r2SCAN run on Ga3NPAs in P3m1, no. 156 finished: near-Fermi-level density of states (DOS, window half-width ≈ 0.2 eV) = 0.065 states/eV per atom
rev-vdW-DF2 run on intermetallic ScTa3Ag4 in I4mm, no. 107 finished: near-Fermi-level density of states (DOS, window half-width ≈ 0.2 eV) = 0.623 states/eV per atom
PBEsol run on intermetallic Cu3Ni in Pm-3m, no. 221 finished: near-Fermi-level density of states (DOS, window half-width ≈ 0.2 eV) = 0.574 states/eV per atom, Fermi velocity averaged over the Fermi surface = 4.181 10⁵ m/s, G_Hill = 61.63 GPa, VRH-averaged elastic modulus E = 166.7 GPa, C11 = 228.4 GPa, C12 = 167.4 GPa
HISS run on intermetallic AgPt2Ga in I4/mmm, no. 139, in the unit cell of MgPt2Ga finished: near-Fermi-level density of states (DOS, window half-width ≈ 0.2 eV) = 0.199 states/eV per atom, Fermi velocity averaged over the Fermi surface = 12.86 10⁵ m/s
PBEsol run on CaIr2SiGe in I4mm, no. 107, ε_biax = -1% in the (100) plane finished: near-Fermi-level density of states (DOS, window half-width ≈ 0.2 eV) = 0.278 states/eV per atom, E_strain = 2.876 meV per atom, average of the two in-plane principal stresses (tension taken as positive) = -2.786 GPa
MS-B86bl run on intermetallic MnNi5 in Cmmm, no. 65 finished: near-Fermi-level density of states (DOS, window half-width ≈ 0.2 eV) = 0.629 states/eV per atom, near-E_F spin polarization = -45.67 %, largest on-site spin moment = 3.531 μB
PBEsol run on intermetallic HfCdGa2 in P4/mmm, no. 123 finished: near-Fermi-level density of states (DOS, window half-width ≈ 0.2 eV) = 0.325 states/eV per atom, Fermi velocity averaged over the Fermi surface = 7.667 10⁵ m/s, G_Hill = 51.57 GPa, VRH-averaged elastic modulus E = 133.1 GPa, C11 = 162.9 GPa, C12 = 81.06 GPa
r2SCAN run on intermetallic Ta2Au in P4/nmm, no. 129 finished: near-Fermi-level density of states (DOS, window half-width ≈ 0.2 eV) = 0.643 states/eV per atom